Calculated properties

formula	space group	case	functional	remark	result
Au₂CuBiO₄ (gold copper bismuth oxide)	P1, #1	-	r2SCAN	-	calculated bandgap 0.24 eV
Pt4Ag2InGa	P4/mmm	-	r2SCAN	-	V/N 16.1 Å³ per atom
Na₃Ag₃Sb₂ (sodium silver antimonide)	R3̄m, #166	-	r2SCAN	-	E_f -0.34 eV/atom
Sb2Se2Te	R-3m	-1% uniaxial strain along [0001]	r2SCAN+D4	-	calculated bandgap 0.47 eV
Mo₃WS₆Se₂	Imm2, #44	at 2 GPa	GFN1-xTB (tight binding)	doubtful: it relaxed to a cell whose proportions differ from the given one's by over 8%	electron band mass 0.85 m₀
intermetallic Zr₂PdCu	P4/mmm, #123	-	r2SCAN	-	E_f -0.36 eV/atom
Mg₆Te₅Se	C2/m, #12	-3.6% uniaxial strain along [010], other dimensions held	HSE06	-	average nearest-neighbor distance ⟨dNN⟩ 2.813 angstrom; min. Mg–1NN distance 2.754 angstrom; longest Mg–X distance (X = first-shell neighbor) 3.040 angstrom
Sr₂FeMoS₆ (strontium iron molybdenum sulfide)	Fm3̄m, #225	-	PBEsol	doubtful	largest atomic spin magnetic moment 2.688 μ_B